Calculated properties

Q: What does r2SCAN give for TaFe$_2$Pd (No. 123)?
A: The mean Bader basin volume (Ta) is 13.6 Å³, the mean Bader basin volume (Fe) is 12.2 Å³ and the mean Bader basin volume (Pd) is 16.7 Å³.

Task: estimate the r2SCAN+rVV10 result for tantalum diselenide (No. 166).
Answer: mean Bader basin volume (Ta) 13.4 Å³ and mean Bader basin volume (Se) 26.7 Å³

Task: estimate the r2SCAN result for Ca$_2$Ni$_4$Ge$_3$ (No. 64).
Answer: mean Bader basin volume (Ca) 12.5 Å³, mean Bader basin volume (Ni) 14.8 Å³ and mean Bader basin volume (Ge) 18.2 Å³

Task: estimate the r2SCAN+rVV10 result for C8H6O2N2S4 (P-1).
Answer: mean Bader basin volume (C) 8.4 Å³, mean Bader basin volume (H) 6.0 Å³, mean Bader basin volume (O) 17.7 Å³, mean Bader basin volume (N) 10.9 Å³ and mean Bader basin volume (S) 26.1 Å³

Q: What does r2SCAN give for BaMg$_2$Ni (No. 63)?
A: The mean Bader basin volume (Ba) is 31.7 Å³, the mean Bader basin volume (Mg) is 15.3 Å³ and the mean Bader basin volume (Ni) is 42.0 Å³.

Q: What does r2SCAN+rVV10 give for SbNS$_2$Cl$_8$ (No. 14)?
A: The mean Bader basin volume (Sb) is 12.2 Å³, the mean Bader basin volume (N) is 16.1 Å³, the mean Bader basin volume (S) is 18.4 Å³ and the mean Bader basin volume (Cl) is 30.1 Å³.

Q: What does r2SCAN give for MgAgAl$_3$ (No. 11)?
A: The mean Bader basin volume (Mg) is 6.9 Å³, the mean Bader basin volume (Ag) is 29.7 Å³ and the mean Bader basin volume (Al) is 17.7 Å³.

Q: What does r2SCAN give for La$_3$Zn$_4$In$_7$ (No. 12)?
A: The mean Bader basin volume (La) is 24.5 Å³, the mean Bader basin volume (Zn) is 19.9 Å³ and the mean Bader basin volume (In) is 25.9 Å³.

Task: estimate the r2SCAN result for Sc$_6$GeTe$_2$Se$_3$ (No. 12).
Answer: mean Bader basin volume (Sc) 11.9 Å³, mean Bader basin volume (Ge) 31.4 Å³, mean Bader basin volume (Te) 36.3 Å³ and mean Bader basin volume (Se) 30.4 Å³

Q: What does r2SCAN+rVV10 give for C38H16Cl8O4S4 (P-1)?
A: The mean Bader basin volume (C) is 9.9 Å³, the mean Bader basin volume (H) is 5.8 Å³, the mean Bader basin volume (O) is 16.6 Å³, the mean Bader basin volume (S) is 24.0 Å³ and the mean Bader basin volume (Cl) is 28.7 Å³.

Q: What does r2SCAN give for Ti$_5$Mn (No. 123)?
A: The mean Bader basin volume (Ti) is 15.6 Å³ and the mean Bader basin volume (Mn) is 18.4 Å³.

Q: What does r2SCAN+rVV10 give for MgIn2Te4 (P-42m)?
A: The mean Bader basin volume (Mg) is 7.7 Å³, the mean Bader basin volume (In) is 24.6 Å³ and the mean Bader basin volume (Te) is 47.3 Å³.

Task: estimate the r2SCAN result for NiRh4Ir2Pt2 (C2/m).
Answer: mean Bader basin volume (Ni) 10.0 Å³, mean Bader basin volume (Rh) 13.6 Å³, mean Bader basin volume (Ir) 14.9 Å³ and mean Bader basin volume (Pt) 15.5 Å³

Q: What does r2SCAN+rVV10 give for KSrBeCl5 (C2/c)?
A: The mean Bader basin volume (K) is 22.8 Å³, the mean Bader basin volume (Sr) is 18.8 Å³, the mean Bader basin volume (Be) is 1.9 Å³ and the mean Bader basin volume (Cl) is 36.0 Å³.

Task: estimate the r2SCAN result for Sc$_5$AuAl$_4$ (No. 123).
Answer: mean Bader basin volume (Sc) 12.3 Å³, mean Bader basin volume (Au) 28.4 Å³ and mean Bader basin volume (Al) 25.8 Å³

Q: What does r2SCAN give for monoclinic copper niobate (No. 14)?
A: The mean Bader basin volume (Cu) is 9.1 Å³, the mean Bader basin volume (Nb) is 9.3 Å³ and the mean Bader basin volume (O) is 12.5 Å³.

Task: estimate the r2SCAN result for CaCd$_2$In (No. 63).
Answer: mean Bader basin volume (Ca) 15.8 Å³, mean Bader basin volume (Cd) 27.7 Å³ and mean Bader basin volume (In) 29.4 Å³

Task: estimate the r2SCAN+rVV10 result for BaSrAu (No. 12).
Answer: mean Bader basin volume (Ba) 41.7 Å³, mean Bader basin volume (Sr) 42.5 Å³ and mean Bader basin volume (Au) 51.0 Å³

Task: estimate the r2SCAN+rVV10 result for GdNpSe4 (Imm2).
Answer: mean Bader basin volume (Gd) 16.9 Å³, mean Bader basin volume (Np) 20.0 Å³ and mean Bader basin volume (Se) 28.2 Å³

Q: What does r2SCAN give for MgCu8In3 (R3m)?
A: The mean Bader basin volume (Mg) is 5.9 Å³, the mean Bader basin volume (Cu) is 13.9 Å³ and the mean Bader basin volume (In) is 18.6 Å³.

Task: estimate the r2SCAN result for CaPt$_2$In$_2$ (No. 11).
Answer: mean Bader basin volume (Ca) 14.6 Å³, mean Bader basin volume (Pt) 28.0 Å³ and mean Bader basin volume (In) 20.9 Å³

Task: estimate the r2SCAN+U+rVV10 result for NiCo$_5$O$_{12}$ (No. 2).
Answer: mean Bader basin volume (Ni) 6.7 Å³, mean Bader basin volume (Co) 6.7 Å³ and mean Bader basin volume (O) 11.4 Å³

Task: estimate the r2SCAN+U result for CsPuHCl$_6$ (No. 1).
Answer: mean Bader basin volume (Cs) 39.3 Å³, mean Bader basin volume (Pu) 18.4 Å³, mean Bader basin volume (H) 3.1 Å³ and mean Bader basin volume (Cl) 34.4 Å³

Q: What does r2SCAN+U give for CoMn$_3$O$_8$ (No. 186)?
A: The mean Bader basin volume (Co) is 6.8 Å³, the mean Bader basin volume (Mn) is 6.7 Å³ and the mean Bader basin volume (O) is 11.4 Å³.